| Crystal | Symmetry | Theory | Result |
|---|---|---|---|
| Au3In2Sn | P21/m | DFT-r2SCAN | states at the Fermi level 0.36 per eV per atom |
| NaCrAsO | Pmma | DFT-r2SCAN | interband ε2 (3 eV) 9.9; interband ε2 (5 eV) 5.5 |
| HfTiAl | P6₃/mmc | DFT-r2SCAN | unscreened plasma energy of free electrons 3.51 eV; least unscreened plasma energy over polarisations 3.23 eV; lowest plasmon 16.74 eV; sunlight absorbed by an opaque piece 46 %; daylight through a 10 nm film 22 %; width of hyperbolic range 0.00 eV |
| C₄H₁₀BaN₈O₆ | P1̄ | r2SCAN+rVV10 | mean electron mass 47.00 electron masses |